1. a-In–Ga–Zn–O with cation ratio In:Ga:Zn = 1:2:1, In atom (neighbours O at 2.05, 2.09, 2.13, 2.19, 2.23 and 2.59 Å; nearest metal Ga at 2.79 Å; 4.06 Å from the defect) at interstitial H (charge 0; as H on metal; nearest metals Zn at 1.7 Å, Ga at 2.3 Å, Ga at 2.6 Å, Ga at 2.9 Å and Ga at 3.0 Å): r2SCAN (remark: a learned potential made the glass; this form is never the stable one in HSE06) net s spin on the atom (in its PAW sphere) -0.001 electrons, net p spin on the atom (in its PAW sphere) 0.001 electrons, net d spin on the atom (in its PAW sphere) 0.001 electrons
2. amorphous ternary oxide containing gallium and zinc in a mole ratio of 1 to 5, Ga atom (neighbours O at 1.84, 1.85 and 1.87 Å; nearest metal Zn at 2.91 Å; 1.74 Å from the defect) with the most spin in its sphere at an O vacancy (charge +1; the missing O was bonded to 1 Ga and 3 Zn; nearest metals Ga at 1.7 Å, Zn at 1.9 Å, Zn at 2.5 Å, Zn at 2.7 Å and Ga at 3.2 Å): LAK on r²SCAN geometries (remark: a learned potential made the glass; this form is never the stable one in HSE06) net s spin on the atom (in its PAW sphere) 0.108 electrons, net p spin on the atom (in its PAW sphere) 0.108 electrons, net d spin on the atom (in its PAW sphere) 0.003 electrons
3. a-In–Ga–Zn–O with cation ratio In:Ga:Zn = 1:3:2, O atom (neighbours Ga at 1.84 Å (which has 3 O), Ga at 2.04 Å (4 O), Zn at 2.11 Å (5 O), In at 2.34 Å (5 O); 2.87 Å from the defect) at an O vacancy (charge +1; the missing O was bonded to 2 Ga and 1 Zn; nearest metals Ga at 1.8 Å, Ga at 1.8 Å, Zn at 2.1 Å, Ga at 2.9 Å and Zn at 3.5 Å): r2SCAN (remark: a learned potential made the glass; this form is never the stable one in HSE06) net s spin on the atom (in its PAW sphere) 0.004 electrons, net p spin on the atom (in its PAW sphere) 0.060 electrons
4. amorphous In-Zn oxide (In:Zn = 1:3), O atom (neighbours Zn at 1.97 Å (which has 4 O), Zn at 2.03 Å (4 O), In at 2.19 Å (5 O), In at 2.39 Å (6 O); H at 2.18 Å; 2.18 Å from the defect) at interstitial H (charge 0; as H on metal; nearest metals Zn at 1.7 Å, Zn at 1.9 Å, In at 2.1 Å, In at 2.7 Å and Zn at 3.1 Å): HSE06 on r²SCAN geometries (remark: a learned potential made the glass; the structure isn't a minimum in HSE06; this form is never the stable one in HSE06) net s spin on the atom (in its PAW sphere) 0.006 electrons, net p spin on the atom (in its PAW sphere) 0.139 electrons
5. amorphous ternary oxide containing indium and gallium in a mole ratio of 3 to 1, H atom (neighbours In at 1.87 Å (which has 5 O), In at 1.92 Å (5 O); nearest O at 2.31 and 2.58 Å) at an O vacancy holding one H (charge 0; as H on metal; the missing O was bonded to 4 In; nearest metals In at 1.9 Å, In at 2.0 Å, In at 2.4 Å, In at 3.8 Å and In at 3.8 Å): HSE06 on r²SCAN geometries (remark: a learned potential made the glass; it may ionize in a larger cell; this form is never the stable one in HSE06) net s spin on the atom (in its PAW sphere) 0.005 electrons
6. a-In–Ga–Zn–O with cation ratio In:Ga:Zn = 1:3:6, H atom (neighbours Zn at 1.72 Å (which has 3 O), Zn at 1.76 Å (3 O); nearest O at 2.48 and 2.79 Å) at an O vacancy holding two H (charge +1; as two H on metals; the missing O was bonded to 4 Zn; nearest metals Zn at 1.8 Å, Zn at 2.1 Å, Zn at 2.5 Å, Zn at 2.8 Å and Ga at 3.4 Å): HSE06 on r²SCAN geometries (remark: a learned potential made the glass; the structure isn't a minimum in HSE06; this form is never the stable one in HSE06) net s spin on the atom (in its PAW sphere) 0.102 electrons
7. amorphous ternary oxide containing indium and zinc in a mole ratio of 2 to 1, In atom (neighbours O at 2.05, 2.12, 2.15 and 2.35 Å; nearest metal In at 3.25 Å; 1.46 Å from the defect) with the most spin in its sphere at an O vacancy (charge +1; the missing O was bonded to 3 In; nearest metals In at 1.5 Å, In at 1.9 Å, In at 3.4 Å, Zn at 3.5 Å and In at 3.5 Å): r2SCAN (remark: a learned potential made the glass; it may ionize in a larger cell; this form is never the stable one in HSE06) net s spin on the atom (in its PAW sphere) 0.072 electrons, net p spin on the atom (in its PAW sphere) 0.067 electrons, net d spin on the atom (in its PAW sphere) 0.008 electrons
8. low-density amorphous InGaZnO4 (5.53 g/cm³), Ga atom (neighbours O at 1.83, 1.85 and 1.90 Å; nearest metal Zn at 2.87 Å; 1.69 Å from the defect) with the most spin in its sphere at an O vacancy (charge +1; the missing O was bonded to 1 In, 1 Ga and 1 Zn; nearest metals Ga at 1.7 Å, Zn at 1.9 Å, In at 2.3 Å, Ga at 2.8 Å and Ga at 3.3 Å): LAK on r²SCAN geometries (remark: a learned potential made the glass; this form is never the stable one in HSE06) net s spin on the atom (in its PAW sphere) 0.085 electrons, net p spin on the atom (in its PAW sphere) 0.098 electrons, net d spin on the atom (in its PAW sphere) 0.009 electrons